{"compound": "a-GaZnO (Ga:Zn = 2:1)", "system": "O atom (bonded to 2 Ga and 2 Zn; 2.98 Å from the defect) at an O vacancy (charge +2; the missing O was bonded to 3 Ga; nearest metals Ga at 2.1 Å, Ga at 2.1 Å, Ga at 2.6 Å, Ga at 2.8 Å and Zn at 2.9 Å)", "method": "r²SCAN", "remark": "not checked against measurements; a learned potential made the glass; without the cell's charged background, about 0.2 eV higher per unit of positive charge; with the core hole its sign may differ", "initial-state O 1s binding-energy shift (relative to its element's mean in the defect-free film) [eV]": 0.49, "initial-state O 1s binding-energy shift (relative to the same atom without the defect) [eV]": 0.22}
{"compound": "bixbyite In2O3", "space_group": "Ia-3", "system": "tin–vacancy defect pair (Sn_In–V_In), on the In site with 6 O neighbours at a mean 2.18 Å and the In site with 6 O neighbours at a mean 2.19 Å, net spin 1 μB at charge +1 and 0 μB at charge 0", "method": "HSE06", "remark": "one charge is never the lowest (negative U); a lower electronic state was found; such barriers missed their lab check, and real ones can be far lower", "classical capture barrier from the configuration-coordinate curves (electron capture at charge +1) [eV]": 0.10, "Marcus capture barrier (electron capture at charge +1) [eV]": 0.09}
{"compound": "Ag diffusion in bulk Cu", "method": "PBEsol", "remark": "the same calculation in r2SCAN missed its lab check", "activation energy including any defect formation [eV]": 1.92}
{"compound": "Pca2_1 Hf0.5Zr0.5O2 (111) slab in vacuum (6 cation layers)", "system": "polar axis c, Hf and Zr in alternate planes, with 1 × (OH⁻ added on the positive face and H⁺ added on the negative face), doped with 1 Sr for Hf and 1 O vacancy per 45 Å² cell, dopants in the outermost cation layer at the polarization's positive face", "method": "PBEsol on r2SCAN+rVV10 geometries", "remark": "not checked against measurements; includes a lasting rearrangement of the host; sensitive to the arrangement of H", "change on doping in the vacuum-level step (polarization's positive face minus polarization's negative face) [eV]": -0.94}